First-principles data

compound; space group; case; functional; result; observed
GaCrB₂O₆; R3̄; -; r²SCAN+U; "shear modulus 122 GPa; modulus of elasticity 308 GPa"; -
Cu₂CaO₄; I4₁/a; -; AMSET without the carriers' screening of phonons (r²SCAN's bands fitted to HSE06's, with spin-orbit coupling); "fraction of electron scattering due to polar phonons in the pure crystal at 600 K 96 %; n-type power factor anisotropy at 600 K (AMSET, best-axis peak over worst-axis value at the same doping) 1.1; AMSET-calculated best-axis power factor (PF) at 600 K, maximized over electron concentration 8.5 μW/(cm K²); σ (AMSET, n_e = 10¹⁹ cm⁻³, T = 600 K) 9 S/cm; μ_n from AMSET at 600 K and 10¹⁹ electrons/cm³ 6 cm2/V·s"; -
Co₂AsTe₂; P6₃/mmc; -; r²SCAN+rVV10; "ħω_p,a 4.16 eV; plasma frequency ω_p along b 4.16 eV; plasma frequency for light polarized along c 2.35 eV; plasma frequency maximized over polarization directions 4.16 eV"; -
Ca3Hf2O7; Cmc21; -; r²SCAN; "a-axis lattice thermal conductivity at 300 K (r2SCAN, phonon BTE) 3.33 W/(m K); component of the lattice thermal conductivity tensor along b at 300 K (DFT-r2SCAN, BTE) 4.20 W/(m K); lattice thermal conductivity along [001] at 300 K obtained by solving the BTE with r2SCAN force constants 4.09 W/(m K); mean free path above which phonons carry half of the heat at 300 K (Boltzmann transport, r²SCAN) 42.9 nm; isotropic average of the lattice thermal conductivity tensor at 300 K without isotopic disorder (phonon Boltzmann equation, r2SCAN meta-GGA) 3.88 W/(m K); 4-phonon to total scattering rate ratio for heat-carrying modes (phonon BTE, r2SCAN, 300 K) 7.8 %"; -
Al₂InP₃; Cc; -; AMSET (on r²SCAN's bands); "μ_e in the photodiode 335.7 cm2/V·s; photodiode hole mobility μ_h 101.3 cm2/V·s"; -
InSe; P6₃mc; -; r²SCAN+rVV10; volume per atom 30 Å^3/atom; -
HfAl₂O₅; Cmcm; (011)-oriented surface; r²SCAN; ionization potential 6.8 eV; -
lanarkite (Pb₂O₅S); -; -; r²SCAN; ΔE_f -1.5 eV/atom; formation enthalpy = -1157.5 kJ/mol (298 K)
antiperovskite InY₃C; -; -; r²SCAN; "mass density 5.49 g/cm^3; energy relative to the most stable decomposition products -109 meV/atom; E_coh per atom 5.17 eV/atom; total DOS at the Fermi energy 0.07 per eV per atom"; -
PtLaGeSi; Cmcm; -; r²SCAN, from the optical spectrum; plasma frequency of the Drude term 4.39 eV; -
BiSe₂; C2/m; -; strained cells' stresses (r²SCAN+rVV10); longitudinal elastic constant supplied to AMSET 52 GPa; -
BaSiP₂; I4̄2d; -; r²SCAN; calculated bandgap 1.1 eV; -
WCaSr₂O₆; P2₁/c; -; HSE06, on the structure from r²SCAN, of the electrons alone, at long wavelengths; "optical birefringence from the HSE06 hybrid functional 0.016; HSE06 refractive index 1.945"; -
In₅IrNa; P4/mmm; (101)-oriented surface; r²SCAN; E_surf 0.6 J/m²; -
Zn₂CdMgSe₄; I4̄2m; -; DD-RSH-CAM with spin-orbit coupling; calculated DD-RSH-CAM E_g(min. direct) − E_g(fundamental) 0.00 eV; -
InScO₃; P6₃cm; temperature: 300; GGA-PBEsol; "lattice thermal conductivity along the most conductive direction at 300 K from the Boltzmann transport equation with PBEsol 3.08 W/(m K); κ_l,avg (300 K, isotopically pure, BTE, PBEsol) 2.28 W/(m K); proportion of heat-carrying phonon scattering caused by 4-phonon interactions at 300 K (Peierls-Boltzmann equation, DFT-PBEsol) 14.4 %; phonon mean free path at 50% cumulative lattice thermal conductivity at 300 K (BTE, PBEsol) 17.0 nm; lattice thermal conductivity along the a axis at 300 K from the Boltzmann transport equation with the PBEsol functional 1.85 W/(m K); κ_L along b at 300 K (BTE, PBEsol) 1.85 W/(m K)"; -